Compound  Space group  Method  Result
NdLuSc2O6  Ibca  DFT (r2SCAN)  volume 14 Å^3/atom
BSF  P63mc  r2SCAN+rVV10  net spin moment 0.0 Bohr magnetons per atom